rhombohedral YB (R-3m, No. 166) by r2SCAN+rVV10 → E_f -0.43 eV per atom
Sr3Zn3Al2 (Cmcm) by r2SCAN → shear modulus μ 23 GPa, E 57 GPa
tetragonal Zr8Mg (I4/mmm, No. 139) by PBEsol → E_f 0.03 eV per atom
HfCrB4 (Cmmm) by PBEsol → maximum local magnetic moment 0.59 Bohr magnetons, μ0M 0.00 T, magnitude of the spin polarisation P at the Fermi energy 0.00 %, energy by which FM order is favored over the best competing order -21 meV per magnetic atom
Ti8O13 (R-3), temperature: 300, bands: hse06, doping: 19 by Boltzmann transport at a constant relaxation time (r2SCAN's bands fitted to HSE06's, with spin-orbit coupling) → n-type Seebeck coefficient S (10¹⁹ cm⁻³, 300 K, CRTA) -406 μV/K, electron conductivity effective mass at 300 K and a carrier concentration of 10¹⁹ cm⁻³ 0.73 m_0, n-type complexity factor Nv*K* at 300 K and n = 10¹⁹ cm⁻³ 5.8, (S²σ)_max for electron doping (CRTA, τ = 10 fs, T = 300 K) 21.5 μW/(cm K²), best-axis power factor S²σ at optimal electron doping at 300 K for a relaxation time of 10 fs 23.6 μW/(cm K²), n-type power factor anisotropy at 300 K (best-axis peak over worst-axis value at the same doping) 1.2
rock-salt ScSe (Fm-3m), (100) surface by r2SCAN → electron work function 3.11 eV
Cs3SCl (Pnma), (111) surface by r2SCAN (remark: perhaps lowered by a distortion) → surface energy per unit area 0.15 J/m^2
monoclinic NbScSr2O6 (P2_1/c, No. 14), (001) slab by r2SCAN+rVV10 → surface energy per unit area 1.44 J/m^2
rhombohedral VGa3O7 (R3m, No. 160) by r2SCAN → calculated density 4.73 g/cm³, formation energy ΔEcp relative to the most competing phases 22 meV/atom, atomisation energy per atom 5.21 eV per atom
Mn3Fe (Immm) by r2SCAN, for the best-conducting or the mean polarisation (remark: above a zero of ε1 at 0.50 eV that is too damped to count) → lowest plasmon energy (best-conducting or mean polarization) 13.75 eV
tetragonal GaInAg2S4 (I-4, No. 82) by self-consistent phonons (a learned potential corrected by r2SCAN, on DFT's structure as the potential relaxed it when warm) → minimum T with no imaginary phonon modes (SCPH + r²SCAN-corrected MLIP) 0.0 K, anharmonicity measure σ^A at 300 K without zero-point motion (SCPH, r2SCAN-corrected potential) 0.28, static ω of the softest cell-doubling phonon (T = 300 K, SCPH, r²SCAN-corrected ML potential) 31 cm-1, static frequency of the lowest Γ-point optical phonon at 300 K from SCPH with an r2SCAN-corrected potential 31 cm-1, SCPH static frequency of the lowest Γ-point optical mode (if polar) at 300 K with an r2SCAN-corrected MLIP 31 cm-1, SCPH lowest static phonon frequency of the superlattice at 300 K with an interatomic potential corrected to the r2SCAN level 26 cm-1
Gd2Cl3 (C2/m) by r2SCAN → bulk modulus B 28 GPa